Calculated properties

According to DFT-r2SCAN, the strontium ruthenium oxide Sr2Ru3O8 [C2/m] has a vibrational free energy (50 K) of 63 meV/atom, a vibrational free energy (100 K) of 61 meV/atom, a vibrational free energy (200 K) of 51 meV/atom, a vibrational free energy (298 K) of 34 meV/atom, a vibrational free energy (600 K) of -55 meV/atom and a vibrational free energy (1000 K) of -230 meV/atom.

According to DFT-r2SCAN, RbZn(SO4)Cl [P2_1/c] has a vibrational free energy (50 K) of 71 meV/atom, a vibrational free energy (100 K) of 67 meV/atom, a vibrational free energy (200 K) of 50 meV/atom, a vibrational free energy (298 K) of 26 meV/atom, a vibrational free energy (600 K) of -83 meV/atom and a vibrational free energy (1000 K) of -282 meV/atom.

At the DFT-r2SCAN level, the Ba-Sn compound Ba3Sn2 [P4_32_12] shows a vibrational free energy (50 K) of 12 meV/atom, a vibrational free energy (100 K) of 2 meV/atom, a vibrational free energy (200 K) of -34 meV/atom, a vibrational free energy (298 K) of -82 meV/atom, a vibrational free energy (600 K) of -273 meV/atom and a vibrational free energy (1000 K) of -588 meV/atom.

According to DFT-r2SCAN, α-strontium phosphate has a vibrational free energy (50 K) of 79 meV/atom, a vibrational free energy (100 K) of 77 meV/atom, a vibrational free energy (200 K) of 67 meV/atom, a vibrational free energy (298 K) of 49 meV/atom, a vibrational free energy (600 K) of -39 meV/atom and a vibrational free energy (1000 K) of -208 meV/atom.

At the DFT-r2SCAN level, SrCu(TeO3)2 [C2/c] shows a vibrational free energy (50 K) of 58 meV/atom, a vibrational free energy (100 K) of 55 meV/atom, a vibrational free energy (200 K) of 41 meV/atom, a vibrational free energy (298 K) of 19 meV/atom, a vibrational free energy (600 K) of -87 meV/atom and a vibrational free energy (1000 K) of -283 meV/atom.

At the DFT-r2SCAN level, the silver scandium gallium sulfide Ag2ScGaS4 [I-4] shows a vibrational free energy (50 K) of 34 meV/atom, a vibrational free energy (100 K) of 28 meV/atom, a vibrational free energy (200 K) of 7 meV/atom, a vibrational free energy (298 K) of -25 meV/atom, a vibrational free energy (600 K) of -165 meV/atom and a vibrational free energy (1000 K) of -408 meV/atom.

According to DFT-r2SCAN, the barium strontium niobium oxide Ba3Sr3NbO8 [R-3m] has a vibrational free energy (50 K) of 41 meV/atom, a vibrational free energy (100 K) of 38 meV/atom, a vibrational free energy (200 K) of 21 meV/atom, a vibrational free energy (298 K) of -5 meV/atom, a vibrational free energy (600 K) of -125 meV/atom and a vibrational free energy (1000 K) of -344 meV/atom.

At the r2SCAN+U level, MnVO(PO4) [P-1] shows a vibrational free energy (50 K) of 85 meV/atom, a vibrational free energy (100 K) of 84 meV/atom, a vibrational free energy (200 K) of 77 meV/atom, a vibrational free energy (298 K) of 63 meV/atom, a vibrational free energy (600 K) of -10 meV/atom and a vibrational free energy (1000 K) of -159 meV/atom.

According to r2SCAN+rVV10, SrBi2Se4 [R-3m] has a vibrational free energy (50 K) of 19 meV/atom, a vibrational free energy (100 K) of 12 meV/atom, a vibrational free energy (200 K) of -17 meV/atom, a vibrational free energy (298 K) of -57 meV/atom, a vibrational free energy (600 K) of -225 meV/atom and a vibrational free energy (1000 K) of -507 meV/atom.

According to r2SCAN+rVV10, tritin tetroxide [P2_1/c] has a vibrational free energy (50 K) of 59 meV/atom, a vibrational free energy (100 K) of 56 meV/atom, a vibrational free energy (200 K) of 44 meV/atom, a vibrational free energy (298 K) of 24 meV/atom, a vibrational free energy (600 K) of -76 meV/atom and a vibrational free energy (1000 K) of -264 meV/atom.

According to r2SCAN+rVV10, the barium magnesium phosphide Ba2MgP2 [Cmc2_1] has a vibrational free energy (50 K) of 30 meV/atom, a vibrational free energy (100 K) of 25 meV/atom, a vibrational free energy (200 K) of 4 meV/atom, a vibrational free energy (298 K) of -27 meV/atom, a vibrational free energy (600 K) of -167 meV/atom and a vibrational free energy (1000 K) of -412 meV/atom.

At the DFT-r2SCAN level, NaP [P212121] shows a vibrational free energy (50 K) of 36 meV/atom, a vibrational free energy (100 K) of 33 meV/atom, a vibrational free energy (200 K) of 15 meV/atom, a vibrational free energy (298 K) of -12 meV/atom, a vibrational free energy (600 K) of -138 meV/atom and a vibrational free energy (1000 K) of -364 meV/atom.

At the DFT-r2SCAN level, Ag2Sc2ZrS6 [P-31m] shows a vibrational free energy (50 K) of 35 meV/atom, a vibrational free energy (100 K) of 31 meV/atom, a vibrational free energy (200 K) of 12 meV/atom, a vibrational free energy (298 K) of -17 meV/atom, a vibrational free energy (600 K) of -148 meV/atom and a vibrational free energy (1000 K) of -381 meV/atom.

According to r2SCAN+rVV10, the strontium gallium arsenide SrGaAs [Pnma] has a vibrational free energy (50 K) of 24 meV/atom, a vibrational free energy (100 K) of 18 meV/atom, a vibrational free energy (200 K) of -5 meV/atom, a vibrational free energy (298 K) of -40 meV/atom, a vibrational free energy (600 K) of -191 meV/atom and a vibrational free energy (1000 K) of -452 meV/atom.

At the DFT-r2SCAN level, the copper chromium selenide Cu4CrSe4 [I-42m] shows a vibrational free energy (50 K) of 26 meV/atom, a vibrational free energy (100 K) of 21 meV/atom, a vibrational free energy (200 K) of -1 meV/atom, a vibrational free energy (298 K) of -35 meV/atom, a vibrational free energy (600 K) of -181 meV/atom and a vibrational free energy (1000 K) of -436 meV/atom.

At the DFT-r2SCAN level, α-potassium octahydrotriborate shows a vibrational free energy (50 K) of 196 meV/atom, a vibrational free energy (100 K) of 194 meV/atom, a vibrational free energy (200 K) of 187 meV/atom, a vibrational free energy (298 K) of 177 meV/atom, a vibrational free energy (600 K) of 124 meV/atom and a vibrational free energy (1000 K) of 17 meV/atom.